Ge$_2$Sb$_2$Se$_2$Te$_3$ (Cm) | DFT (PBE) (remark: doubtful: the gap is so narrow that the bands may be inverted) | hole mass (harmonic mean over directions) 0.313 m_e
InAl$_2$PAs$_2$ (I$\bar{4}$m2) | PW91 | hole mass (harmonic mean over directions) 0.187 m_e
SrZnAsF (P4/nmm), on the lattice of SrZnPF | PBE+D4 | hole mass (harmonic mean over directions) 0.351 m_e
Pb2HfTiO6 (P4mm), -1.5% biaxial strain in the (100) plane | AM05 | hole mass (harmonic mean over directions) 0.532 m_e
W4SeTe7 (P3m1) | rev-vdW-DF2 | hole mass (harmonic mean over directions) 1.359 m_e
ordered Sn$_{0.5}$Si$_{0.5}$O$_2$ (Pmma), at 4.5 GPa | DFT (PBE) (remark: doubtful) | hole mass (harmonic mean over directions) 1.540 m_e
MnZnSSe (Cm) | DFT-LDA (remark: doubtful) | hole mass (harmonic mean over directions) 0.481 m_e
ordered Hf$_{0.5}$Zr$_{0.25}$Ti$_{0.25}$O$_2$ (Cm) | DFT (PBEsol) | hole mass (harmonic mean over directions) 2.946 m_e